When Mn replacing Co (MnCo) in rhombohedral Ta2CrCo3 (R-3m) (site fraction 1/12) is calculated with HSE06 hybrid DFT, the mean density of states in a window of roughly ±0.4 eV centred on EF is 0.575 states/eV per atom.

We ran HSE06 hybrid DFT on tetragonal Zr4AgZn(110) (P4/mmm) (4.6 Å slab) and found that its WF is 3.98 eV.

We ran DFT-LDA on the neutral Pd vacancy (VPd) in cubic Pd2ZnIn (Fm-3m) (32 atoms/cell) and found that its mean density of states in a window of roughly ±0.4 eV centred on EF is 0.339 states/eV per atom.

When monoclinic NaRuF6 (C2) is calculated with DFT (PBEsol), the volume per atom is 14.7 Å^3/atom.

We ran rVV10 on Se replacing S (SeS) (site 1 of 4) in monoclinic TaSn3S8 (P2/m) (site fraction 1/16) and found that its substitution energy E_sub is 0.31 eV.

When tetragonal CuZnCr4S8 (I-4m2) is calculated with HISS, the maximum local spin moment is 3.005 μ_B.

We ran HSE06 hybrid DFT on cubic LiTl(110) (Pm-3m) (21.7 Å slab) (remark: doubtful) and found that its mean density of states in a window of roughly ±0.2 eV centred on EF is 0.282 states/eV per atom.

When orthorhombic ordered Zr2N2Te0.75Se0.25 (Imm2) is calculated with PET-OMAD-S (machine-learned potential), the volume per atom is 16.0 Å^3/atom.